Within PBE0-D3(BJ), the gas-phase reaction Mo(OEt)4 → Mo(OEt)3 + OEt is found to have a length of the Mo-O bond to the dissociating ligand before dissociation of 1.939 Å, a cumulative Wiberg-Mayer bond order of the leaving ligand to the remaining fragment of 0.84, a relaxed force constant of the breaking bond of 318 N/m, a Σq_Bader over the atoms of the leaving ligand, reactant state of -0.57 e and an unrelaxed electronic dissociation energy of 340 kJ mol⁻¹.
An O atom (bonded to 2 Ga and 1 Zn; to 2 Ga and 2 Zn without the defect; 3.55 Å from the defect) at an O vacancy holding one H (charge -1; as H on metal; the missing O was bonded to 1 In, 2 Ga and 1 Zn; nearest metals Ga at 1.6 Å, In at 1.8 Å, Ga at 2.1 Å, Zn at 2.6 Å and Zn at 3.6 Å) in amorphous mixed oxide of indium, gallium and zinc in the atomic proportions 1:2:1 was studied in LAK on r2SCAN geometries (remark: such values missed their lab check; a learned potential made the glass; metals trap two of the electrons, and in HSE06 such forms are almost never as stable as charge +1), where its nuclear quadrupole coupling constant C_Q of ¹⁷O equals 3.41 MHz.
Within r2SCAN-D4//ωB97X-D3(BJ), the gas-phase dissociative electron attachment e⁻ + BMe2(NHtBu) → BMe(NHtBu)⁻ + CH3 (remark: not checked against measurements) is found to have a thermochemical threshold E_th(0 K) of 4.01 eV.
Within CCSD(T)//PBE0-D3(BJ), the gas-phase reaction B(NH2)2(NMe2) → B(NH2)2 + NMe2 (remark: not checked against measurements) is found to have an enthalpy of bond dissociation at 298 K of 468.9 kJ mol⁻¹.